Calculated properties

- Tl3Zr4Te5 in #187, spin-unpolarized: r2SCAN+rVV10 mean atomic volume 27 A^3/atom
- Ge31TcTe32 in R3m: r2SCAN+rVV10 density ρ 6.19 g cm⁻³, energy relative to the most stable decomposition products 62 meV per atom, cohesion energy 3.34 eV/atom, Fermi-level density of states 0.00 per eV per atom
- Sc4C3 in #220: DFT-HSE06 calculated bandgap energy 1.0 eV
- Li2GeO3 in C2/c: DFT-HSE06 calculated bandgap energy 6.5 eV [experiment: Li2GeO3 (phase not stated): optical gap 6.0 eV (approximate value, photoluminescence)]
- Bi7SbO12 in #1: G0W0@r2SCAN (with r2SCAN's spin-orbit coupling added) calculated spin-orbit-corrected G0W0 minimum direct gap 2.70 eV, calculated Eg,dir − Eg (G0W0+SOC) 0.03 eV
- Zr4TiC5 in R-3m: r2SCAN, for its lowest face E_surf 1.67 J/m², work function 4.12 eV
- CoNi2Bi2S2 in #24, (101) slab: PET-MAD MLIP molecular adsorption energy of H2 (MLIP-relaxed structures) -0.42 eV
- InAlCl4 in P212121: derived from HSE06, and from the study of self-trapping (r2SCAN, with the carrier's self-interaction removed), with any spin-orbit correction calculated bandgap with any SOC correction, minus the depth of the hole polaron level 2.37 eV
- Mn2Pd9Br in P-4m2: DFT-r2SCAN mean atomic volume 16 A^3/atom
- Cu2SiO3 in #194, (10-10) slab: DFT-r2SCAN specific surface energy 0.6 J/m²
- rock-salt PbTe in Fm-3m: DFT-r2SCAN bulk modulus 42 GPa [experiment: bulk modulus 41.1 GPa (single crystal, 303.2 K, from single-crystal elastic constants)]
- La2WO6 in #15: DFT-HSE06 calculated bandgap energy 4.4 eV
- Pd6SiAs in Pmc21, (210) surface: DFT-r2SCAN specific surface energy 1.3 J/m²
- CdTe in #61: r2SCAN+rVV10 bulk modulus 13 GPa [experiment: CdTe (zincblende, F-43m): bulk modulus 42 GPa]
- In3SbO6 in R-3: DFT-r2SCAN bulk modulus 37 GPa
- PdSiTe in #198: DFT-r2SCAN bulk modulus 106 GPa